Computed values

compound	symmetry	case	theory	result
MoFe₂B₄	#71	-0.75% [001] uniaxial strain	LDA (VWN)	net magnetization 0.18 Bohr magnetons per atom
CsLaIrO₄	#107	-	GGA-PBE	average DOS within approximately ±0.2 eV of the Fermi level 0.689 states/eV per atom